DFT results

| crystal | symmetry | case | functional | result |
|---|---|---|---|---|
| monoclinic Cu$_4$HfZrSe$_6$ | Pm | - | r2SCAN+D3(BJ) | density 6.477 g/cm³; mean distance to the nearest neighbour 2.464 Å; lattice constant a 6.963 Å; lattice constant b 3.756 Å; lattice constant c 9.954 Å; β of the conventional cell 100.7 ° |
| tetragonal La$_2$Pd$_3$CuAl$_4$ | P-4m2 | Li$_\text{Pd}$ center (4-fold site), substituted fraction x = 1/12 | HSE06 hybrid DFT | density of states within about 0.4 eV of the Fermi level 0.594 states/eV per atom |
| tetragonal scheelite BiVO4 | I41/a | P substituting for Bi, 1 in 4 | r2SCAN meta-GGA | substitution energy 0.8 eV |
| rhombohedral Pt$_2$PdNi$_4$ | R3m | (11-20) facet, 4.0 Å thick layer | r2SCAN+rVV10 | theoretical band gap 0.0 eV |